First-principles data

crystal & space group & system & expt. & functional & remark & result \\
\hline
SnGe$_{2}$O$_{6}$ & #5 & on the lattice of SnSi2O6 & - & HSE06@PBE & - & theoretical band gap 4.35 eV \\
cubic strontium fluoride & #225 & +2.4% biaxial strain in the (110) plane & - & DFT (LDA) & - & theoretical band gap 6.45 eV \\
GeP & - & sheet, +0.75% biaxial strain in its plane & - & hybrid DFT (HSE06) & - & valence band maximum below the vacuum level 6.08 eV \\
In3Cu5O4 & C2 & +2.25% biaxial strain in the (100) plane & - & DFT (r2SCAN) & doubtful: the gap is so narrow that the bands may be crossed or inverted & theoretical band gap 0.12 eV \\
hafnium zirconium sulfide HfZrS$_{4}$ & #10 & - & - & DFT (LDA) & - & theoretical smallest direct gap 0.802 eV \\
molybdenum cobalt sulfide Mo$_{2}$CoS$_{4}$ & #12 & +2% biaxial strain in the (010) plane & - & DFT (r2SCAN) & - & DOS near E$_{F}$ (about ±0.2 eV) 0.350 states/eV per atom \\
Ge$_{3}$Si$_{3}$N$_{8}$ & #174 & - & - & PET-OMat-S+D3(BJ) (machine-learned potential) & without LO-TO splitting & ω$_{max}$(Γ) 979 cm^-1 \\
zinc(II) selenide & - & - & band gap = 2.67 eV (zincblende) & DFT-PBE & - & theoretical band gap 1.15 eV \\